Computed values

At the LDA level, Ba/W co-substituted Pca2₁ Hf0.5Zr0.5O2 (Ba on 6.25% of cation sites, W on 6.25% of cation sites) (stress-free, one quasi-random Hf14Zr14Ba2W2O64 cell, uniform polarization reversal with the polar and spacer layers swapping roles) (remark: the same calculation in r2SCAN+rVV10 missed its lab check; real films switch at far lower fields) shows an intrinsic switching field from the maximum slope of the energy path, forward of 7.3 MV/cm and an Ec,int from the path's maximum slope, backward direction of 10.4 MV/cm.
According to r2SCAN+rVV10, wurtzite GaN with Ca on 8.33% of the cation sites and Si on 8.33% of the cation sites ((0001) film at 0% biaxial strain, one quasi-random Ga40Ca4Si4N48 cell, uniform polarization reversal through the layered hexagonal structure) (remark: this method missed its lab check; real films switch at far lower fields) has an intrinsic switching field from the maximum slope of the energy path, forward of 42.7 MV/cm and an Ec,int from the path's maximum slope, backward direction of 41.5 MV/cm.
According to r²SCAN, (Ca, Hf)-codoped w-AlN with Ca on 16.7% and Hf on 16.7% of cation sites ((0001) film at +1% biaxial strain, one quasi-random Al32Ca8Hf8N48 cell, uniform polarization reversal through the layered hexagonal structure) (remark: the same calculation in r2SCAN+rVV10 missed its lab check; real films switch at far lower fields) has an intrinsic switching field from the maximum slope of the energy path, forward of 24.5 MV/cm and an Ec,int from the path's maximum slope, backward direction of 24.8 MV/cm.
According to PBEsol, Al/W co-substituted Pca2₁ HfO2 (Al on 12.5% of cation sites, W on 6.25% of cation sites) (stress-free, one quasi-random Hf26Al4W2O64 cell, uniform polarization reversal with the polar and spacer layers swapping roles) (remark: the same calculation in r2SCAN+rVV10 missed its lab check; real films switch at far lower fields) has an intrinsic switching field from the maximum slope of the energy path, forward of 6.3 MV/cm and an Ec,int from the path's maximum slope, backward direction of 12.1 MV/cm.
According to LDA, the polar Pca2₁ phase of ZrO2 with 6.25 cat.% La and compensating vacancies on 1.56% of O sites ((001) film at 0% biaxial strain, one quasi-random Zr30La2O63 cell, uniform polarization reversal with oxygen crossing the cation planes, through Pbcm) (remark: the same calculation in r2SCAN+rVV10 missed its lab check; real films switch at far lower fields) has an intrinsic switching field from the maximum slope of the energy path, forward of 15.3 MV/cm and an Ec,int from the path's maximum slope, backward direction of 14.8 MV/cm.
At the r2SCAN+rVV10 level, Ca/Nb co-substituted Pca2₁ ZrO2 (Ca on 6.25% of cation sites, Nb on 12.5% of cation sites) (stress-free, one quasi-random Zr26Nb4Ca2O64 cell, uniform polarization reversal with the polar and spacer layers swapping roles) (remark: this method missed its lab check; real films switch at far lower fields) shows an intrinsic switching field from the maximum slope of the energy path, forward of 7.6 MV/cm and an Ec,int from the path's maximum slope, backward direction of 8.2 MV/cm.
At the r2SCAN+rVV10 level, Mg/Nb co-substituted Pca2₁ HfO2 (Mg on 3.12% of cation sites, Nb on 6.25% of cation sites) (stress-free, one quasi-random Hf29Nb2MgO64 cell, uniform polarization reversal with the polar and spacer layers swapping roles) (remark: this method missed its lab check; another path to the same state is lower; real films switch at far lower fields) shows an intrinsic switching field from the maximum slope of the energy path, forward of 14.7 MV/cm and an Ec,int from the path's maximum slope, backward direction of 14.2 MV/cm.
At the r2SCAN+rVV10 level, Hf0.5Zr0.5O2 in the polar orthorhombic Pca2_1 structure with Mg replacing 3.12% of the cations and O vacancies on 1.56% (compensating) and 1.56% (uncompensated) of the O sites (stress-free, one quasi-random Zr16Hf15MgO62 cell, uniform polarization reversal with the polar and spacer layers swapping roles) (remark: this method missed its lab check; real films switch at far lower fields) shows an intrinsic switching field from the maximum slope of the energy path, forward of 10.7 MV/cm and an Ec,int from the path's maximum slope, backward direction of 9.0 MV/cm.
According to PBEsol, wurtzite AlN with Be on 8.33% of the cation sites and Ti on 8.33% of the cation sites (stress-free, one quasi-random Al40Be4Ti4N48 cell, uniform polarization reversal through the layered hexagonal structure) (remark: the same calculation in r2SCAN+rVV10 missed its lab check; real films switch at far lower fields) has an intrinsic switching field from the maximum slope of the energy path, forward of 17.9 MV/cm and an Ec,int from the path's maximum slope, backward direction of 17.7 MV/cm.
According to r2SCAN+rVV10, (Be, Si)-codoped w-AlN with Be on 25% and Si on 25% of cation sites (stress-free, one quasi-random Al24Be12Si12N48 cell, uniform polarization reversal through the layered hexagonal structure) (remark: this method missed its lab check; real films switch at far lower fields) has an intrinsic switching field from the maximum slope of the energy path, forward of 40.6 MV/cm and an Ec,int from the path's maximum slope, backward direction of 40.6 MV/cm.
At the r2SCAN+rVV10 level, the polar Pca2₁ phase of ZrO2 with 3.12 cat.% Zn and compensating vacancies on 1.56% of O sites ((001) film at -2% biaxial strain, one quasi-random Zr31ZnO63 cell, uniform polarization reversal with oxygen crossing the cation planes, through Pbcm) (remark: this method missed its lab check; real films switch at far lower fields) shows an intrinsic switching field from the maximum slope of the energy path, forward of 13.5 MV/cm and an Ec,int from the path's maximum slope, backward direction of 13.5 MV/cm.
According to r2SCAN+rVV10, Sc/H co-substituted polar orthorhombic ZrO2, Sc at 6.25% of the cation sublattice and H at 3.12% of the anion sublattice (stress-free, one quasi-random Zr30Sc2O62H2 cell, uniform polarization reversal with oxygen crossing the cation planes, through Pbcm) (remark: this method missed its lab check; real films switch at far lower fields) has an intrinsic switching field from the maximum slope of the energy path, forward of 13.2 MV/cm and an Ec,int from the path's maximum slope, backward direction of 13.3 MV/cm.
At the r²SCAN level, wz-BeO with a cation-site Zn concentration of 33.3% (stress-free, one quasi-random Be32Zn16O48 cell, uniform polarization reversal through the layered hexagonal structure) (remark: the same calculation in r2SCAN+rVV10 missed its lab check; real films switch at far lower fields) shows an intrinsic switching field from the maximum slope of the energy path, forward of 36.7 MV/cm and an Ec,int from the path's maximum slope, backward direction of 37.9 MV/cm.
At the r2SCAN+rVV10 level, Sc/W co-substituted Pca2₁ ZrO2 (Sc on 12.5% of cation sites, W on 6.25% of cation sites) (stress-free, one quasi-random Zr26Sc4W2O64 cell, uniform polarization reversal with oxygen crossing the cation planes, through Pbcm) (remark: this method missed its lab check; real films switch at far lower fields) shows an intrinsic switching field from the maximum slope of the energy path, forward of 14.9 MV/cm and an Ec,int from the path's maximum slope, backward direction of 15.1 MV/cm.
According to r²SCAN, polar orthorhombic (Pca21) ZrO2 with Ba on 6.25% of the cation sites and Ta on 12.5% of the cation sites (stress-free, one quasi-random Zr26Ta4Ba2O64 cell, uniform polarization reversal with oxygen crossing the cation planes, through Pbcm) (remark: the same calculation in r2SCAN+rVV10 missed its lab check; real films switch at far lower fields) has an intrinsic switching field from the maximum slope of the energy path, forward of 12.2 MV/cm and an Ec,int from the path's maximum slope, backward direction of 15.7 MV/cm.
At the LDA level, polar orthorhombic (Pca21) Hf0.5Zr0.5O2 with Be on 3.12% of the cation sites and compensating vacancies on 1.56% of the O sites ((001) film at -2% biaxial strain, one quasi-random Zr16Hf15BeO63 cell, uniform polarization reversal through the tetragonal structure) (remark: the same calculation in r2SCAN+rVV10 missed its lab check; real films switch at far lower fields) shows an intrinsic switching field from the maximum slope of the energy path, forward of 11.1 MV/cm and an Ec,int from the path's maximum slope, backward direction of 9.3 MV/cm.